Calculated properties

We ran r²SCAN on Ti2InN MAX phase and found that its electrical resistivity of a square nanowire 8 nm wide at 300 K (r2SCAN, with any SOC correction) is 54.0 uOhm cm, its τ_Drude (300 K, r2SCAN, SOC-corrected where applicable) is 12.6 fs, its phonon-limited electrical resistivity at 77 K from the Ziman formula is 2.90 uOhm cm, its Drude plasma frequency from r2SCAN, SOC-corrected where applicable is 3.40 eV, its relative increase in electron-phonon resistivity with temperature at 300 K in r²SCAN (spin-orbit correction included, if any) is 0.424 % per K and its r2SCAN electrical resistivity anisotropy ratio (max/min, including any SOC correction) is 1.09.
We ran r²SCAN on PrNi2B2C (I4/mmm) and found that its electrical resistivity of a square nanowire 8 nm wide at 300 K (r2SCAN, with any SOC correction) is 25.3 uOhm cm, its τ_Drude (300 K, r2SCAN, SOC-corrected where applicable) is 13.4 fs, its phonon contribution to the resistivity at 77 K from Ziman's formula with the r2SCAN functional and any spin-orbit coupling (SOC) correction is 1.92 uOhm cm, its Drude plasma frequency from r2SCAN, SOC-corrected where applicable is 4.73 eV, its temperature coefficient of the phonon-limited resistivity at 300 K is 0.418 % per K and its r2SCAN electrical resistivity anisotropy ratio (max/min, including any SOC correction) is 1.70.
When HoIn3 (Pm-3m) is calculated with r²SCAN, the electrical resistivity of a square nanowire 8 nm wide at 300 K (r2SCAN, with any SOC correction) is 28.1 uOhm cm, the τ_Drude (300 K, r2SCAN, SOC-corrected where applicable) is 8.8 fs, the phonon-limited electrical resistivity at 77 K from the Ziman formula is 2.63 uOhm cm, the Drude plasma frequency from r2SCAN, SOC-corrected where applicable is 6.60 eV, the relative increase in electron-phonon resistivity with temperature at 300 K in r²SCAN (spin-orbit correction included, if any) is 0.344 % per K and the r2SCAN electrical resistivity anisotropy ratio (max/min, including any SOC correction) is 1.00.
When Sr2CuGa7 (P4mm) (spin-orbit: if heavy) is calculated with r²SCAN, the electrical resistivity of a square nanowire 8 nm wide at 300 K (r2SCAN, with any SOC correction) is 29.7 uOhm cm.
When ZrTiC (C2/m) is calculated with r²SCAN, the electrical resistivity of a square nanowire 8 nm wide at 300 K (r2SCAN, with any SOC correction) is 44.2 uOhm cm, the τ_Drude (300 K, r2SCAN, SOC-corrected where applicable) is 11.7 fs, the phonon contribution to the resistivity at 77 K from Ziman's formula with the r2SCAN functional and any spin-orbit coupling (SOC) correction is 3.51 uOhm cm, the Drude plasma frequency from r2SCAN, SOC-corrected where applicable is 3.39 eV, the temperature coefficient of the phonon-limited resistivity at 300 K is 0.422 % per K and the r2SCAN electrical resistivity anisotropy ratio (max/min, including any SOC correction) is 2.35.
When BaCu2Ge (R-3m) (spin-orbit: if heavy) is calculated with r²SCAN, the electrical resistivity of a square nanowire 8 nm wide at 300 K (r2SCAN, with any SOC correction) is 39.8 uOhm cm.
When Sc2Zr2N3 (C2/m) is calculated with r²SCAN, the electrical resistivity of a square nanowire 8 nm wide at 300 K (r2SCAN, with any SOC correction) is 62.8 uOhm cm, the τ_Drude (300 K, r2SCAN, SOC-corrected where applicable) is 13.6 fs, the phonon contribution to the resistivity at 77 K from Ziman's formula with the r2SCAN functional and any spin-orbit coupling (SOC) correction is 3.02 uOhm cm, the Drude plasma frequency from r2SCAN, SOC-corrected where applicable is 3.03 eV, the temperature coefficient of the phonon-limited resistivity at 300 K is 0.442 % per K and the r2SCAN electrical resistivity anisotropy ratio (max/min, including any SOC correction) is 1.39.
We ran r²SCAN on Pd2Ag (Immm) (spin-orbit: if heavy) and found that its electrical resistivity of a square nanowire 8 nm wide at 300 K (r2SCAN, with any SOC correction) is 11.0 uOhm cm.
We ran r²SCAN on LaRhSi (P213) and found that its electrical resistivity of a square nanowire 8 nm wide at 300 K (r2SCAN, with any SOC correction) is 114.4 uOhm cm, its τ_Drude (300 K, r2SCAN, SOC-corrected where applicable) is 13.4 fs, its phonon contribution to the resistivity at 77 K from Ziman's formula with the r2SCAN functional and any spin-orbit coupling (SOC) correction is 13.59 uOhm cm, its Drude plasma frequency from r2SCAN, SOC-corrected where applicable is 2.23 eV, its temperature coefficient of the phonon-limited resistivity at 300 K is 0.357 % per K and its r2SCAN electrical resistivity anisotropy ratio (max/min, including any SOC correction) is 1.00.
We ran r²SCAN on Rh7Pd (Fm-3m) and found that its electrical resistivity of a square nanowire 8 nm wide at 300 K (r2SCAN, with any SOC correction) is 13.9 uOhm cm, its Drude relaxation time at 300 K is 8.4 fs, its phonon contribution to the resistivity at 77 K from Ziman's formula with the r2SCAN functional and any spin-orbit coupling (SOC) correction is 1.17 uOhm cm, its Drude plasma frequency calculated with r2SCAN is 8.18 eV, its relative increase in electron-phonon resistivity with temperature at 300 K in r²SCAN (spin-orbit correction included, if any) is 0.368 % per K and its r2SCAN electrical resistivity anisotropy ratio (max/min, including any SOC correction) is 1.00.
When Y4As3 (R-3m) is calculated with r²SCAN, the electrical resistivity of a square nanowire 8 nm wide at 300 K (r2SCAN, with any SOC correction) is 70.4 uOhm cm, the τ_Drude (300 K, r2SCAN, SOC-corrected where applicable) is 19.6 fs, the phonon contribution to the resistivity at 77 K from Ziman's formula with the r2SCAN functional and any spin-orbit coupling (SOC) correction is 8.81 uOhm cm, the Drude plasma frequency calculated with r2SCAN is 2.25 eV, the relative increase in electron-phonon resistivity with temperature at 300 K in r²SCAN (spin-orbit correction included, if any) is 0.354 % per K and the r2SCAN electrical resistivity anisotropy ratio (max/min, including any SOC correction) is 5.91.
When A15 Mo3Al (Pm-3n) is calculated with r²SCAN, the electrical resistivity of a square nanowire 8 nm wide at 300 K (r2SCAN, with any SOC correction) is 44.9 uOhm cm, the Drude relaxation time at 300 K is 13.0 fs, the phonon contribution to the resistivity at 77 K from Ziman's formula with the r2SCAN functional and any spin-orbit coupling (SOC) correction is 2.16 uOhm cm, the Drude plasma frequency calculated with r2SCAN is 4.20 eV, the relative increase in electron-phonon resistivity with temperature at 300 K in r²SCAN (spin-orbit correction included, if any) is 0.387 % per K and the r2SCAN electrical resistivity anisotropy ratio (max/min, including any SOC correction) is 1.00.
We ran r²SCAN on Zr3O (R-3c) and found that its electrical resistivity of a square nanowire 8 nm wide at 300 K (r2SCAN, with any SOC correction) is 54.9 uOhm cm, its τ_Drude (300 K, r2SCAN, SOC-corrected where applicable) is 18.7 fs, its phonon contribution to the resistivity at 77 K from Ziman's formula with the r2SCAN functional and any spin-orbit coupling (SOC) correction is 8.18 uOhm cm, its Drude plasma frequency from r2SCAN, SOC-corrected where applicable is 2.13 eV, its relative increase in electron-phonon resistivity with temperature at 300 K in r²SCAN (spin-orbit correction included, if any) is 0.373 % per K and its r2SCAN electrical resistivity anisotropy ratio (max/min, including any SOC correction) is 2.30.
When Ti4BN2 (Cmcm) (spin-orbit: if heavy) is calculated with r²SCAN, the electrical resistivity of a square nanowire 8 nm wide at 300 K (r2SCAN, with any SOC correction) is 35.0 uOhm cm.
When Ca3Ni6RuB2 (Cm) (spin-orbit: if heavy) is calculated with r²SCAN, the electrical resistivity of a square nanowire 8 nm wide at 300 K (r2SCAN, with any SOC correction) is 64.1 uOhm cm.
When La3Cu2Ge4 (C2/m) is calculated with r²SCAN, the electrical resistivity of a square nanowire 8 nm wide at 300 K (r2SCAN, with any SOC correction) is 67.0 uOhm cm, the Drude relaxation time at 300 K is 9.8 fs, the phonon contribution to the resistivity at 77 K from Ziman's formula with the r2SCAN functional and any spin-orbit coupling (SOC) correction is 12.45 uOhm cm, the Drude plasma frequency calculated with r2SCAN is 2.69 eV, the relative increase in electron-phonon resistivity with temperature at 300 K in r²SCAN (spin-orbit correction included, if any) is 0.353 % per K and the r2SCAN electrical resistivity anisotropy ratio (max/min, including any SOC correction) is 4.25.
When Zr4N (P-3m1) (spin-orbit: if heavy) is calculated with r²SCAN, the electrical resistivity of a square nanowire 8 nm wide at 300 K (r2SCAN, with any SOC correction) is 76.6 uOhm cm.
We ran r²SCAN on CaPdIn4 (Cmcm) and found that its electrical resistivity of a square nanowire 8 nm wide at 300 K (r2SCAN, with any SOC correction) is 26.9 uOhm cm, its τ_Drude (300 K, r2SCAN, SOC-corrected where applicable) is 11.0 fs, its phonon contribution to the resistivity at 77 K from Ziman's formula with the r2SCAN functional and any spin-orbit coupling (SOC) correction is 3.35 uOhm cm, its Drude plasma frequency calculated with r2SCAN is 5.28 eV, its relative increase in electron-phonon resistivity with temperature at 300 K in r²SCAN (spin-orbit correction included, if any) is 0.344 % per K and its r2SCAN electrical resistivity anisotropy ratio (max/min, including any SOC correction) is 1.75.
We ran r²SCAN on La3AlO (Pm-3m) and found that its electrical resistivity of a square nanowire 8 nm wide at 300 K (r2SCAN, with any SOC correction) is 37.9 uOhm cm, its τ_Drude (300 K, r2SCAN, SOC-corrected where applicable) is 13.4 fs, its phonon contribution to the resistivity at 77 K from Ziman's formula with the r2SCAN functional and any spin-orbit coupling (SOC) correction is 4.47 uOhm cm, its Drude plasma frequency from r2SCAN, SOC-corrected where applicable is 3.85 eV, its temperature coefficient of the phonon-limited resistivity at 300 K is 0.358 % per K and its r2SCAN electrical resistivity anisotropy ratio (max/min, including any SOC correction) is 1.00.
We ran r²SCAN on NdMgCu4 (F-43m) and found that its electrical resistivity of a square nanowire 8 nm wide at 300 K (r2SCAN, with any SOC correction) is 34.5 uOhm cm, its τ_Drude (300 K, r2SCAN, SOC-corrected where applicable) is 12.5 fs, its phonon contribution to the resistivity at 77 K from Ziman's formula with the r2SCAN functional and any spin-orbit coupling (SOC) correction is 3.60 uOhm cm, its Drude plasma frequency from r2SCAN, SOC-corrected where applicable is 4.43 eV, its temperature coefficient of the phonon-limited resistivity at 300 K is 0.353 % per K and its r2SCAN electrical resistivity anisotropy ratio (max/min, including any SOC correction) is 1.00.
We ran r²SCAN on Ca3Ni3Al (Cmcm) and found that its electrical resistivity of a square nanowire 8 nm wide at 300 K (r2SCAN, with any SOC correction) is 21.0 uOhm cm, its τ_Drude (300 K, r2SCAN, SOC-corrected where applicable) is 21.4 fs, its phonon-limited electrical resistivity at 77 K from the Ziman formula is 3.36 uOhm cm, its Drude plasma frequency from r2SCAN, SOC-corrected where applicable is 3.29 eV, its relative increase in electron-phonon resistivity with temperature at 300 K in r²SCAN (spin-orbit correction included, if any) is 0.362 % per K and its r2SCAN electrical resistivity anisotropy ratio (max/min, including any SOC correction) is 4.23.
We ran r²SCAN on B1 holmium monoselenide and found that its electrical resistivity of a square nanowire 8 nm wide at 300 K (r2SCAN, with any SOC correction) is 44.7 uOhm cm, its Drude relaxation time at 300 K is 2.98 fs, its phonon contribution to the resistivity at 77 K from Ziman's formula with the r2SCAN functional and any spin-orbit coupling (SOC) correction is 8.19 uOhm cm, its Drude plasma frequency calculated with r2SCAN is 6.74 eV, its relative increase in electron-phonon resistivity with temperature at 300 K in r²SCAN (spin-orbit correction included, if any) is 0.340 % per K and its r2SCAN electrical resistivity anisotropy ratio (max/min, including any SOC correction) is 1.00.
When Ca2LaGa4 (Immm) is calculated with r²SCAN, the electrical resistivity of a square nanowire 8 nm wide at 300 K (r2SCAN, with any SOC correction) is 52.1 uOhm cm, the τ_Drude (300 K, r2SCAN, SOC-corrected where applicable) is 10.5 fs, the phonon contribution to the resistivity at 77 K from Ziman's formula with the r2SCAN functional and any spin-orbit coupling (SOC) correction is 10.81 uOhm cm, the Drude plasma frequency calculated with r2SCAN is 2.84 eV, the relative increase in electron-phonon resistivity with temperature at 300 K in r²SCAN (spin-orbit correction included, if any) is 0.351 % per K and the r2SCAN electrical resistivity anisotropy ratio (max/min, including any SOC correction) is 5.09.
When Y3Ge2 (P4/mbm) is calculated with r²SCAN, the electrical resistivity of a square nanowire 8 nm wide at 300 K (r2SCAN, with any SOC correction) is 121.6 uOhm cm, the τ_Drude (300 K, r2SCAN, SOC-corrected where applicable) is 4.8 fs, the phonon contribution to the resistivity at 77 K from Ziman's formula with the r2SCAN functional and any spin-orbit coupling (SOC) correction is 24.47 uOhm cm, the Drude plasma frequency from r2SCAN, SOC-corrected where applicable is 2.78 eV, the relative increase in electron-phonon resistivity with temperature at 300 K in r²SCAN (spin-orbit correction included, if any) is 0.350 % per K and the ρ_max/ρ_min over crystal directions is 2.70.